Simulation summary

compound  symmetry  system  functional  remark  result
Ru(0001) (clean)  -  band of the antisymmetric C-H stretch of CH3 bonded to three Ru (one mode per cell) at the reacting site before the step Me* + H* → CH4 (earlier: CH4 dissociates at a bond to H), slab model with a cell area of 1.0 nm²  rev-vdW-DF2  such values missed their lab check in r2SCAN+rVV10  harmonic wavenumber 2707 cm-1
a-In–Ga–Zn–O with cation ratio In:Ga:Zn = 2:1:1  -  Ga atom (bonded to 4 O; 2.80 Å from the defect) at an O vacancy holding two H (charge +2; as one H on metal and a hydroxyl; the missing O was bonded to 2 Ga and 1 Zn; nearest metals Ga at 1.8 Å, Ga at 1.9 Å, Zn at 2.1 Å, Ga at 2.5 Å and Ga at 3.7 Å)  r2SCAN meta-GGA  not checked against measurements; a learned potential made the glass; without the cell's charged background, about 0.2 eV higher per unit of positive charge; with the core hole its sign may differ  initial-state Ga 1s binding-energy shift (relative to its element's mean in the defect-free film) 0.44 eV; initial-state Ga 1s binding-energy shift (relative to the same atom without the defect) -0.12 eV
BCl$_{3}$ adsorbed on the bare (110) facet of Mo  -  coverage 0.89 per nm², reacted: split into BCl (on Mo) and 2 × Cl (on Mo), 2 B-Cl bonds opened  vdW-DF2  the same calculation in r2SCAN+rVV10 missed its lab check; other products may be lower  reactive adsorption energy from the gas (negative if exothermic) -3.45 eV
asymmetric 48.9° grain boundary (1 -4 0)/(-10 -2 7) (Σ51) in bcc Nb  -  -  PBEsol + Landauer transport  the same calculation in r2SCAN missed its lab check; may depend on the cell's size; a form of nearly equal energy has another resistance  specific resistance 0.712 fΩ m²; mean electron reflection probability (incident from the (1 -4 0) grain) 58.4 %; mean electron reflection probability (incident from the (-10 -2 7) grain) 57.2 %; Landauer conductance per area 0.8111 ×10¹⁵ S/m²
HfF$_{4}$(100) plus one HfF$_{4}$ unit  -  reaction Hf* + 4 F* + 3 Sn(acac)2(g) → HfF(acac)3(g) + 3 SnF(acac)(g) at the added Hf atom (originally bonded to 6 F), in-plane supercell area: 1.52 nm2  RPBE//r2SCAN+rVV10  r2SCAN+rVV10 missed its lab check on which materials etch  overall reaction energy per atom removed -0.85 eV
reaction of the F⁻ anion with In(OH)F(H$_{2}$O)–NHIn(OH)$_{2}$(H$_{2}$O) (model compound for InN) that cleaves the In–N linkage in water  -  3 additional explicit H₂O, etchant at 1 mol L⁻¹, path starting with binding of the new group at the metal center  ωB97M-V/C-PCM//B3LYP-D4  this method missed its lab check; the metal has fewer neighbors than in many solids, so may react far more easily than its film; the metal may hold too few waters; ωB97M-V's barriers on metals are below measured ones; forms with a further bridge, which can be much lower, were left out  Gibbs energy barrier at 25 °C (largest rise from the reactants or any minimum reached first) 69.9 kJ/mol; log10 of the Eyring rate per bond in s⁻¹ (25 °C, 1 mol/L of etchant) 0.5
InGaZnO$_{4}$ (amorphous, quench rate = 3 K/ps)  -  Ga atom (bonded to 4 O; 3.17 Å from the defect) at an O vacancy holding two H (charge 0; as two H on metals; the missing O was bonded to 1 In, 1 Ga and 2 Zn; nearest metals Ga at 1.9 Å, Zn at 2.2 Å, In at 2.4 Å, Zn at 2.5 Å and Ga at 3.5 Å)  LAK on r2SCAN geometries  such values missed their lab check; a learned potential made the glass  quadrupole coupling C_Q of ⁷¹Ga 13.3 MHz
bixbyite In$_{2}$O$_{3}$  Ia$\bar{3}$  nickel-on-indium substitution, at the 8a Wyckoff position with 6 O nearest neighbours, average distance 2.18 Å  DD-RSH-CAM  this method missed its lab check on levels  zero phonon line (hole capture at charge -1) 1.85 eV; relaxation energy (hole capture at charge -1) 0.99 eV; mean phonon energy (hole capture at charge -1) 61 meV; lower bound on the Huang Rhys factor (hole capture at charge -1) 16.3; classical barrier to nonradiative capture (hole capture at charge -1) 0.18 eV; emission peak if radiative (hole capture at charge -1) 0.86 eV
a shorted capacitor of tetragonal (P4mm) BaTiO3 (001) between V(001) electrodes  -  16 cation planes thick, ending in TiO2 below and BaO above, bcc V strained to fit the film, abrupt single-domain model, polarized away from the top interface, planes counted from the interface that the polarization points away from  r2SCAN+rVV10  not checked against measurements; the electrode is strained by up to 5.9%  mean cation Bader charge in cation plane 1 1.43 e; mean cation Bader charge in cation plane 2 2.21 e; mean cation Bader charge in cation plane 3 1.56 e; mean cation Bader charge in cation plane 4 2.25 e; mean cation Bader charge in cation plane 5 1.56 e; mean cation Bader charge in cation plane 6 2.27 e
O interstitial near the amorphous Al$_{2}$O$_{3}$/amorphous InGaZn$_{4}$O$_{7}$ interface  -  2.3 Å into the amorphous Al2O3 from interface 2, bonded to 3 Al at charge 0, bonded to 3 Al at charge -2, Fermi level at the VBM of amorphous InGaZn4O7, against O2 molecules  HISS  one site in one model; the defect moves or rebonds away from this site; not converged with the cell's size; not checked against measurements  formation energy (charge -1) 3.10 eV; formation energy (charge -2) 5.02 eV
As dangling bond with one As, one Ga and one In back-bond near the Al$_{2}$O$_{3}$/As-terminated In$_{0.5}$Ga$_{0.5}$As(001) interface  -  1.4 Å into the In0.5Ga0.5As from interface 2, the lower As-terminated (001) face of In0.5Ga0.5As against Al2O3, total charge 0, reaction: As• + H2 → As-H + H  r2SCAN+rVV10  one path at one site in one model; the released atom ends up bonded, not free; not checked against measurements  reaction energy from separated reactants to separated products 1.66 eV
perovskite SrTiO3 with 1 In for Ti and 1 Nb for Ti in 4 formula units  -  lowest arrangement found, stress-free, space group P1, pseudocubic axes a ≤ b ≤ c  DFT (PBEsol)  not checked against measurements; functionals disagree on how polar it is; omits the quantum motion that keeps real SrTiO3 non-polar; includes local shifts around the defects  mean polar displacement of Ti along a 0.090 Å; mean polar displacement of Ti along b 0.093 Å; mean polar displacement of Ti along c 0.032 Å
gaseous CFI3  -  name: fluorotriiodomethane  PBE0-D3(BJ)//ωB97X-D3(BJ)  -  vertical ionization energy 8.94 eV
gas-phase reaction Hf(NMe2)3(OiPr) → Hf(NMe2)2(OiPr) + NMe2  -  -  a collision-limit estimate on ωB97M(2)//PBE0-D3(BJ)  not checked against measurements  log10 of an upper bound on the high-pressure rate constant in s⁻¹ (200 °C) -23.4; log10 of an upper bound on the high-pressure rate constant in s⁻¹ (300 °C) -15.8; log10 of an upper bound on the high-pressure rate constant in s⁻¹ (400 °C) -10.5
bare Cu(111)  -  tetrakis(dimethylamido)hafnium adsorbed on a full inhibitor layer of acetylacetone (enol) (bound by Hacac → C5H7O2* + ½ H2; 2.7 per nm²), less one molecule per cell,, 1.48 nm² cell  transition-state theory on optB88-vdW//r2SCAN+rVV10  not checked against measurements; the inhibitors move aside, over an unknown barrier; with estimated vibrations  Arrhenius activation energy of molecular desorption (250 °C) 1.10 eV; log10 of the rate constant of molecular desorption in s⁻¹ (150 °C) 9.2; log10 of the rate constant of molecular desorption in s⁻¹ (250 °C) 11.7
CCHCHCHCC(ads) on Ir(111)  -  -  rev-vdW-DF2  this method missed its lab check  formation energy (against CH4(g) and H2(g)) 6.27 eV
a-In–Ga–Zn–O with cation ratio In:Ga:Zn = 5:1:6  -  Zn atom (bonded to 4 O at 1.90 to 2.01 Å) (the lower in coupling of 2 such), non-defective cell, melt-quench realization 4  HSE06 on r2SCAN geometries  such values missed their lab check; a learned potential made the glass; the sign means little, as η is near 1  quadrupole coupling C_Q of ⁶⁷Zn -21.9 MHz
CCHCHCHCCH$_{2}$CH$_{2}$CO* + O* -> CCHCHCHCCHCH$_{2}$CO* + OH* on Rh (111)  -  -  r2SCAN+rVV10//rev-vdW-DF2  not checked against measurements; the slab's lower magnetic state isn't used  reaction energy (each species adsorbed separately) 0.12 eV
bare TiN(100)  -  surface Ti atom (bonded to 5 N, and to C of the adsorbate; level with the adsorbate-free surface's top heavy atom) beside intact adsorbed acetylacetone (enol), coverage 0.86 per nm²  r2SCAN+rVV10  -  shortest bond length Ti-N 2.12 Å; longest bond length Ti-N 2.16 Å; bond length Ti-C (to the adsorbate) 2.27 Å
gas-phase dissociative ionization e⁻ + Mg(NEtMe)(OH) → Mg(NEtMe)⁺ (rearranged) + OH + 2 e⁻  -  -  ωB97M-V//ωB97X-D3(BJ)  not checked against measurements  thermochemical threshold energy at 0 K 11.28 eV
homogeneous gas reaction CrO$_{2}$Cl$_{2}$ + NH$_{3}$ → CrO(NH$_{2}$)(OH)Cl$_{2}$ (addition route)  -  -  ωB97X-D3(BJ)  a species has a lower, rearranged form  Hirshfeld charge on the Cr in the product 0.69 e
Ru_W–V_Se complex in free-standing monolayer 2H-WSe$_{2}$  -  -  HSE06 hybrid DFT  a hybrid suits the metal reservoir poorly; a lower bound, as the guest's own compounds aren't counted; not checked against measurements  formation energy when neutral (W-rich, with Ru from hcp Ru) 2.50 eV; formation energy when neutral (Se-rich, with Ru from hcp Ru) 1.53 eV
the gas-phase reaction Fe(CO)4(PH3) → Fe(CO)3(PH3) + CO  -  -  ωB97M-V//PBE0-D3(BJ)  this method missed its lab check; unsure, as CCSD(T) disagrees; a ground state's spin is unsure  bond dissociation enthalpy at 298 K 126.7 kJ/mol; Gibbs energy of reaction at 298 K and 1 bar 69 kJ/mol; Gibbs energy of reaction at 500 K and 1 bar 29 kJ/mol; Gibbs energy of reaction at 700 K and 1 bar -10 kJ/mol
La$_{2}$Al$_{3}$Ge$_{4}$  Cmce  r²SCAN geometry, a < c < b setting  r2SCAN with spin–orbit coupling  -  ballistic conductance per area (across the (111) plane) 0.313 ×10¹⁵ S/m²
gas-phase reaction Ru(cymene) + Si(OH)4 → RuH(OSi(OH)3)(cymene)  -  second reactant: a molecular model of a silanol, in a model with no Si-H; surface modeled: silica; cymene: p-cymene  ωB97X-D3(BJ) (ωB97X-V for some structures)  -  reaction entropy at 298 K and 1 bar -205.0 J/(mol K); zero-point contribution to the reaction enthalpy 4.9 kJ/mol
gas-phase dissociation Mg(allyl)⁻ → Mg + allyl⁻  -  -  ωB97M-V//ωB97X-D3(BJ)  not checked against measurements  dissociation energy at 0 K 1.00 eV
a-Ta$_{2}$O$_{5}$ slab with 4.7 surface OH per nm²  -  butylphosphonic acid adsorbed, 1.27 nm² surface unit cell, gas-phase pressure of 10 Pa  transition-state theory on optB88-vdW//r2SCAN+rVV10  not checked against measurements; one patch of a glass that a learned potential made; the slab has a lower form  log10 of the equilibrium fractional coverage by the intact molecule, ignoring reactions (250 °C) 0.0
an O vacancy near the interface of amorphous HfO2 on amorphous InGaZnO4  -  1.0 Å into the amorphous InGaZnO4 from interface 1, total charge +1, reaction: H in the O vacancy → the vacancy + H on a nearby anion  r2SCAN + transition-state theory with a kT/h prefactor  one path at one site in one model; may include a change elsewhere in the stack; not checked against measurements  log10 of the zero-point-corrected forward rate per second (at 125 °C) 5.8; log10 of the zero-point-corrected forward rate per second (at 400 °C) 8.9
amorphous SiO2 with 4.1 OH per nm²  -  band of the rock of CH3 bonded to Si (mixed with the antisymmetric Si-C stretch of CH3 bonded to Si; the 2nd highest in wavenumber of 3 such; 2 modes per cell) at the reacting site after the step O-H* + SiMe3Cl → O-SiMe3* + HCl, 1.5 nm² cell  DFT (PBEsol)  not checked against measurements; one small patch, and a learned potential made the glass; the product may have lower forms  infrared intensity (per cell, field normal to the surface) 8.6 km/mol
wurtzite GaN  P63mc  O on N's site next to interstitial F, charge +1, spin 1/2, about C1 symmetry, nucleus: O with 4 Ga at 1.94 to 2.14 Å, part of the defect, 3.91 Å from the atom with the most spin  PBEsol on HSE06 geometries  this charge is never the stable one  isotropic ¹⁷O hyperfine coupling a 0.43 MHz; axial ¹⁷O hyperfine coupling b (A∥ = a + 2b) -0.50 MHz; quadrupole coupling eQVzz/h of ¹⁷O -2.24 MHz; net spin on the atom (in its Voronoi cell) 0.002 electrons
W_Al in RuAl(110) (top surface layer, Al/Ru-terminated)  -  -  BEEF-vdW on rescaled rev-vdW-DF2 geometries  the same calculation in rev-vdW-DF2 missed its lab check on pure metals  substitution energy (W taken from solid W, Al returned to solid Al) 1.08 eV; segregation energy (from the like site 4.2 Å deep, negative if this site is favored) 0.69 eV
β-Si$_{3}$N$_{4}$  -  titanium-on-silicon substitution, charge -2, spin 1, about Cs symmetry, nucleus: Si with 4 N at 1.64 to 1.77 Å, 2.97 Å from the atom with the most spin, mean of 2 alike  HSE06 hybrid DFT  the isotropic part lacks core polarization  isotropic ²⁹Si hyperfine coupling a -7.33 MHz; axial ²⁹Si hyperfine coupling b (A∥ = a + 2b) -0.84 MHz